Simulation summary

Within HSE06-D3(BJ), the band of the O-H stretch of weakly hydrogen-bonded OH bonded to Si (one mode per cell) at the reacting site before the step O-H* + SiMe3(NMe2) → O-SiMe3* + HNMe2 on α-quartz SiO2(10-10) with 7.6 vicinal silanols per nm² (1.3 nm² cell) (remark: such values missed their lab check in r2SCAN+rVV10) is found to have a harm. freq. of 3704 cm⁻¹.